First-principles data

Compound, Space group, Case, Method, Remark, Result
Ge2S3Se, Pm, -, N12, doubtful: the gap is so narrow that the bands may be inverted, CBM effective mass 0.47 m₀
InRu2Y3, P4/mmm, uniaxially strained by -1% along [100], PBEsol+DMFT, -, largest long-lived d-shell local moment in the paramagnetic state 0.000 Bohr magnetons; largest instantaneous d-shell moment m_inst 1.457 Bohr magnetons; QP mass enhancement 1.079
BiNaS2, I4_1/amd, uniaxially strained by +1% along [110], GGA-PBEsol, -, E_strain 0.494 meV atom⁻¹; uniaxial stress σ (positive in tension) 0.715 GPa
Sn2Co, I4/mcm, uniaxially strained by +3% along [100], r²SCAN, -, calculated electronic band gap 0.00 eV
wurtzstannite ZnCu2SiSe4, -, -, PET-OMat-S (machine-learned potential), -, formation enthalpy -0.40 eV per atom
CrBi4Te7, C2/m, -0.8% biaxial strain in the (010) plane, GGA-PBEsol, -, "near-Fermi-level density of states (DOS, window half-width ≈ 0.4 eV) 0.278 states/eV per atom; spin polarization ratio near the Fermi energy 48.24 %; largest atomic spin magnetic moment 3.498 Bohr magnetons; E_strain 0.796 meV atom⁻¹; mean in-plane stress (negative in compression) -0.480 GPa"
Al2PAs, R3m, -, GGA-PBEsol, -, volume per atom 21.7 Å3/atom
Hf2Nb3AlN6, Amm2, -, r²SCAN, -, formation enthalpy -1.32 eV per atom
Sr3AsClBr2, P4/mmm, +0.5% biaxial strain in the (001) plane, r²SCAN, -, CBM effective mass 0.41 m₀
CuNiIr4, P3m1, -, SCAN, -, formation enthalpy 0.09 eV per atom
ZrSe2O6, P-3m1, "ε_biax = +3% in the (0001) plane, all other strains zero", HSE06+D3, doubtful: it relaxed to a cell whose proportions differ from the given one's by over 8%, calculated electronic band gap 5.35 eV
Al5NiCoRu3, P4mm, pressure: 8 GPa, r²SCAN+rVV10, -, calculated electronic band gap 0.00 eV